formula & space group & method & result \\
\hline
Al1 Ir2 Mo1 & P4/mmm, #123 & r2SCAN & imaginary part of the interband dielectric function at 3 eV 20; imaginary part of the interband dielectric function at 5 eV 10 \\
Ag3 Al1 Zn7 & P3m1, #156 & r2SCAN & imaginary part of the interband dielectric function at 0.5 eV 137; imaginary part of the interband dielectric function at 0.75 eV 82; imaginary part of the interband dielectric function at 1 eV 54; imaginary part of the interband dielectric function at 1.25 eV 41; imaginary part of the interband dielectric function at 1.5 eV 37; imaginary part of the interband dielectric function at 2 eV 23 \\